Simulation summary

formula  space group  system  theory  remark  result  expt.
B5P3Sb2  R3m  -  PBEsol0  -  volume 13.8 Å³/atom  -
YTaGe  P4/nmm  -  HISS  -  density of states within about 0.2 eV of the Fermi level 0.793 states/eV per atom  -
PtSi4C4Sn  P3m1  -  optB88-vdW  -  density of states within about 0.2 eV of the Fermi level 0.147 states/eV per atom  -
MgBi2O6  C2/m  -  PBEsol  -  formation energy -1.01 eV/atom  -
BaCaIn2Al2Te8  P422  -3% biaxial strain in the (001) plane  r2SCAN  -  lowest optical phonon at the zone centre (negative if imaginary) 42.39 cm⁻¹  -
MgGeSe2  P6_3mc  -  rVV10  -  elastic constant C13 19.36 GPa; elastic constant C33 70.69 GPa; elastic constant C44 3.95 GPa; Poisson's ratio (Hill average) 0.398  -
Sr2PdAlGa2  P-6m2  -  PET-OMat-S (machine-learned potential)  -  highest zone-centre vibration of the computed cell 286.8 cm⁻¹; energy of mixing from Sr2PdGa3 and Sr2PdAl3 in the P-6m2 structure -0.287 meV/atom  -
Hf4NbMoC6  C2/m  -  PBEsol  -  formation energy -0.79 eV/atom  -
OsAlCl6  R-3m  -  r2SCAN  not the ground state  density 2.720 g/cm³; mean distance to the nearest neighbour 2.338 Å; lattice constant a 12.34 Å; lattice constant c 5.969 Å; mean distance from the Al site to its 14 nearest neighbours 3.509 Å  -
La3AsS2  Immm  -  MS-PBEl  -  density of states within about 0.2 eV of the Fermi level 0.436 states/eV per atom  -
La3ZnN3  P4/mmm  -  PET-OMat-S (machine-learned potential)  -  formation energy -1.12 eV/atom  -
Sr2HfO4  Pbam  -1.5% biaxial strain in the (001) plane  PET-OMat-S (machine-learned potential)  -  energy relative to the unstrained cell 5.089 meV/atom; mean in-plane stress, positive in tension -3.654 GPa  -
L12 LaPb3  -  -  r2SCAN  -  lattice constant a 4.948 Å; density 10.42 g/cm³; mean distance to the nearest neighbour 3.499 Å; mean distance from La to its 12 nearest neighbours 3.499 Å  a = 4.893 Å (cubic)
LiYTe2  P3m1  -  HSE06  -  calculated smallest direct gap 2.971 eV; hole mass (harmonic mean over directions) 0.358 m_e  -
Be2Zn3S2Se3  R3m  -  PBEsol  -  volume 19.0 Å³/atom  -
FeIn2  Fmmm  on the lattice of FeSn2  PBEsol  -  mean distance to the nearest neighbour 2.682 Å; mean distance from the In site to its 15 nearest neighbours 3.151 Å  -